Calculated properties

- low-density amorphous InGaZnO4 (5.24 g/cm³), Zn atom (neighbours O at 1.85, 1.92, 2.02 and 2.19 Å; nearest metal Zn at 2.76 Å; 2.3 Å from the defect) at an O vacancy (charge +2; the missing O was bonded to 2 In and 2 Zn; nearest metals In at 2.0 Å, Zn at 2.2 Å, Zn at 2.3 Å, Ga at 3.4 Å and Ga at 3.8 Å): LAK ΔSCF on r²SCAN geometries (remark: not checked against measurements; a learned potential made the glass; includes a lasting rearrangement of the glass; without the cell's charged background, about 0.2 eV higher per unit of positive charge) core-electron binding energy shift ΔCEBE of Zn 2p from the Zn mean in the defect-free film 0.80 eV